Computed values

HSE gives CrB-type ZrPt a lattice parameter along the a axis of 3.355 angstrom, a cell length b of 10.400 angstrom and a c-axis lattice parameter of 4.331 angstrom.